First-principles data

Within r2SCAN+rVV10, Zn2S3 (P21) is found to have a formation energy of -0.75 eV per atom.
Within r2SCAN, orthorhombic Fe₂Co₄AlGe (Amm2) (non-spin-polarized) is found to have a formation energy of 0.27 eV per atom.
Within r2SCAN+U+rVV10, orthorhombic Cs₄Ag₂CuCdF₁₂ (Pmmm) is found to have a formation energy of -2.33 eV per atom.
Within r2SCAN+rVV10, Cu5AlO3S (P-3m1) is found to have a volume of 12.5 Å³ per atom.
MnCo2As (P4/nmm) was studied in r2SCAN, where its largest atomic moment equals 3.85 μB, its magnetisation equals 0.51 T, its size of the spin polarisation at Fermi level equals 56 % and its lead of parallel spins over the best other order equals -54 meV per magnetic atom.
Within HSE06, rhombohedral ScSiTe₃ (R3̄) is found to have a theoretical least direct gap of 1.83 eV.
trigonal PoTeSe (P3m1) was studied in HSE06 with spin-orbit coupling, where its theoretical band gap equals 0.00 eV.
Within r2SCAN+U, hexagonal HgNiO₂ (P6₃/mmc) is found to have a largest atomic moment of 1.69 μB, a magnetisation of 0.00 T and a lead of parallel spins over the best other order of -12 meV per magnetic atom.